Calculated properties

An O atom (bonded to 1 In and 2 Ga; 2.58 Å from the defect) at interstitial H (charge -1; as a hydroxyl; nearest metals Ga at 2.5 Å, In at 2.6 Å, Ga at 2.8 Å, In at 3.2 Å and In at 3.3 Å) in amorphous In-Ga mixed oxide with a molar In-to-Ga ratio of 1:1 was studied in DFT-r2SCAN (remark: not checked against measurements; a learned potential made the glass; metals trap two of the electrons, and in HSE06 such forms are almost never as stable as charge +1; without the cell's charged background, about 0.2 eV higher per unit of positive charge; with the core hole its sign may differ), where its initial-state O 1s binding-energy shift (relative to its element's mean in the defect-free film) equals -0.30 eV and its initial-state O 1s binding-energy shift (relative to the same atom without the defect) equals -0.28 eV.

Within r²SCAN + transition-state theory with a kT/h prefactor, near-interface oxygen vacancy in a-Al2O3/a-InGa3Zn2O8 (1.2 Å into the amorphous Al2O3 from interface 1, total charge +1, reaction: H in the O vacancy → the vacancy + H on a nearby anion) (remark: one path at one site in one model; not checked against measurements) is found to have a log10 of the zero-point-corrected forward rate per second (at 125 °C) of -2.8, a log10 of the zero-point-corrected forward rate per second (at 400 °C) of 3.8, a log10 of the zero-point-corrected reverse rate per second (at 125 °C) of 1.8 and a log10 of the zero-point-corrected reverse rate per second (at 400 °C) of 6.6.

Within harmonic transition-state theory on rev-vdW-DF2, the reaction Ni(acac)2* → Ni(CH3C(O)CC(CH3)O)(acac)* + H* on Al/Ni-terminated NiAl(110) precovered with 1.8 acac per nm² (1.64 nm² cell, acac: acetylacetonate) (remark: this method missed its lab check on clean surfaces' barriers; may be too fast, as any rise to the separated fragments isn't counted) is found to have a log10 of the forward rate constant in s⁻¹ (200 °C) of 4.3, a log10 of the forward rate constant in s⁻¹ (300 °C) of 5.8, a log10 of the forward rate constant in s⁻¹ (400 °C) of 7.0 and a log10 of the reaction probability per collision from the gas (300 °C, if the layer doesn't block it) of -0.1.

Within r²SCAN+rVV10 + harmonic transition-state theory on rescaled rev-vdW-DF2 geometries and vibrations, O out-diffusion at the Pt(111) surface (from the preferred subsurface site in the top 2.15 Å to the preferred adsorption site, at 2.1 O atoms per nm²) is found to have a log10 of the rate constant in s⁻¹ (200 °C) of 4.1, a log10 of the rate constant in s⁻¹ (300 °C) of 5.7 and a log10 of the rate constant in s⁻¹ (400 °C) of 6.8.

A Zn atom (neighbours O at 1.91, 1.96, 2.00 and 2.08 Å; nearest metal Zn at 2.89 Å; 2.42 Å from the defect) at an O vacancy (charge +2; the missing O was bonded to 1 In, 1 Ga and 2 Zn; nearest metals In at 2.4 Å, Zn at 2.4 Å, Ga at 2.6 Å, Zn at 3.0 Å and Zn at 3.2 Å) in a-InGaZnO4 obtained at a quenching rate of 270 K ps⁻¹ was studied in LAK on r²SCAN geometries (remark: such values missed their lab check; a learned potential made the glass), where its quadrupole coupling C_Q of ⁶⁷Zn equals 29.2 MHz and its field-gradient asymmetry η equals 0.80.

the gas-phase dissociative ionization e⁻ + tBuNHNH2 → CH3C(CH2)(CH3)NHNH2 + H⁺ + 2 e⁻ (parent molecule: tert-butylhydrazine) was studied in ωB97M-V//ωB97X-D3(BJ), where its thermochemical threshold energy at 0 K equals 17.77 eV.

An In atom (bonded to 5 O; 3.86 Å from the defect) at an O vacancy holding two H (charge +2; as one H on metal and a hydroxyl; the missing O was bonded to 2 In and 1 Ga; nearest metals In at 2.1 Å, In at 2.4 Å, Ga at 2.4 Å, Ga at 3.2 Å and Zn at 3.5 Å) in amorphous oxide with a metal composition of In:Ga:Zn = 3:1:2 was studied in DFT-r2SCAN (remark: not checked against measurements; a learned potential made the glass; without the cell's charged background, about 0.2 eV higher per unit of positive charge; with the core hole its sign may differ), where its initial-state In 1s binding-energy shift (relative to its element's mean in the defect-free film) equals 0.41 eV and its initial-state In 1s binding-energy shift (relative to the same atom without the defect) equals -0.04 eV.

Within rev-vdW-DF2//r²SCAN+rVV10, the reaction [C2H4]H* + RuO4 → [C2H4]ORuO2(OH)* at a full inhibitor layer of iodoethane (bound by EtI → C2H5* + I*; 2.7 per nm²) on bare Cu(111) (1.48 nm² cell) (remark: not checked against measurements) is found to have a reaction energy (from the separated reactants to the adsorbed products) of -2.61 eV.

Within r²SCAN+rVV10, the etch step (*Si)2(*SiH)SiH + HBr(g) → (*Si)(*SiH)SiHBr + *SiH (HBr breaking the Si-Si back bond) on Si(100)-(2×1) passivated with one H per dimer atom (two per dimer) (1.18 nm² supercell) is found to have a zero-point correction to the adsorption energy before reaction of 0.02 eV and a zero-point correction to the reaction energy (from the separated reactants to the product) of 0.07 eV.

Within LDA on r²SCAN+rVV10 geometries, a shorted capacitor of polar (Pca21) Hf0.5Zr0.5O2 (001) between Mo(110) electrodes (8 cation planes thick, ordered alloy, bcc Mo strained to fit the film, abrupt single-domain model, polarization counted from cubic fluorite, with 1/2 O removed for each outermost cation at its top interface, polarized toward the top interface) (remark: not checked against measurements) is found to have an out-of-plane electric field in the film (negative if it opposes the polarization) of -3.1 MV/cm.

Within rev-vdW-DF2 on r²SCAN+rVV10 geometries, one Ru atom on free-standing monolayer 1H-MoSe2 with one Mo vacancy (remark: the same calculation in r2SCAN+rVV10 missed its lab check) is found to have a binding energy (at its deepest site, against the free atom, positive if bound) of 10.77 eV and an energy relative to an adatom on the pristine sheet (at its deepest site) of -7.97 eV.

A Sn atom (bonded to 4 I) of gaseous tin tetraiodide (SnI4) (isolated gas-phase molecule) was studied in HSE06 ΔSCF on r²SCAN+rVV10 geometries, where its core-level Sn 3d5/2 binding-energy shift (relative to Sn bonded to 4 C in gaseous SnMe4) equals 2.65 eV.

A vacant O site paired with C substituting for O (Va_O–C_O) in HfZrO4 (#7) (polar orthorhombic phase, Hf and Zr in alternate (001) planes, charge +2, on the O site with 2 Hf at 2.04 to 2.14 Å and 1 Zr at 2.17 Å and the O site with 2 Zr at 2.03 to 2.16 Å and 1 Hf at 2.13 Å, atom: Hf with 5 O at 2.07 to 2.14 Å and 1 C at 2.17 Å, 2.2 Å from the defect) was studied in PBEsol ΔSCF on r²SCAN geometries (remark: such values missed their lab check, which had only other elements; the frozen core may make Hf's shifts 10 to 20% too large), where its core-level Hf 4f binding-energy shift (relative to the perfect crystal) equals -0.35 eV.

Within DFT-PBEsol, Pca21-phase Hf0.5Zr0.5O2 with scandium on 6.25% of its cation sites, 1.56% of its O sites vacant to compensate and a further 3.12% vacant without compensation (zero stress, single Hf15Zr15Sc2O61 SQS, single domain, axis 1 ∥ long axis, axis 3 ∥ P (fluorite reference)) (remark: not checked against measurements) is found to have a piezoelectric constant d33 of -3.3 pm/V, a piezoelectric constant d31 of -1.6 pm/V, a piezoelectric constant d32 of -2.2 pm/V, a piezoelectric constant d15 of -2.4 pm/V, a piezoelectric constant d24 of 8.6 pm/V and a piezoelectric constant d33,f of a clamped film (along c) of -4.55 pm/V.

Within r²SCAN+rVV10//rev-vdW-DF2, the CoH(PF3)4 + H → Co(PF3)4 + H2 reaction with all species adsorbed on Co/Si-terminated CoSi(100) (remark: this method puts whole depositions too far uphill; the slab's lower magnetic state isn't used) is found to have a reaction energy (each species adsorbed separately) of -0.45 eV.

Within rev-vdW-DF2, the transition-state structure for O diffusing into the Ir(111) slab (O overlayer of areal density 5.2 nm⁻² (3 atoms per cell), most weakly held atom between its optimal sites on the surface and no more than 2.15 Å beneath it, remainder left adsorbed) is found to have a height of O above the clean surface's top atoms of -0.27 Å, a distance from O to the nearest Ir of 1.95 Å, a distance from O to the nearest other O of the layer of 2.55 Å and a Bader charge of O of -0.86 e.